At the MACE-MPA-0+D3(BJ) (machine-learned potential) level, Li2 Nb1 O6 Ta1 in R3, rhombohedral shows a mixing enthalpy with respect to R3c LiNbO3 and R3c LiTaO3 of -6.308 meV atom⁻¹.